Computed values

* Ta$_5$N$_6$ in P6$_3$/mcm, fluorine trapped by the nitrogen vacancy, F next to 4 Ta and 4 N, including the vacancy's formation, F taken from HF with release of H2, removed N referred to the pure element: DFT-r2SCAN (remark: not checked against measurements; the real crystal is probably full of vacancies, unlike this ideal one) dissolution energy neglecting zero-point vibrations 2.36 eV, zero-point-corrected energy of solution ΔE$_{sol}$ 2.30 eV
* TaN in P-62m, interstitial Au: optB86b-vdW on r²SCAN geometries (remark: not checked against measurements; may not be converged with the cell's size; it pushes an atom of N off its site) dissolution energy of Au, referenced to bulk Au 9.19 eV